Within r2SCAN, Au1 O2 Rb1 (Cmcm) is found to have an incompressibility of 33 GPa.
fluorite neptunium(IV) oxide was studied in r2SCAN, where its incompressibility equals 212 GPa. As measured, it has a bulk modulus of 200 GPa.
Ga2 Ni2 Si1 (P-3m1) was studied in r2SCAN, where its incompressibility equals 159 GPa.
Mg1 O5 Sn2 (Cmcm) was studied in r2SCAN, where its incompressibility equals 153 GPa.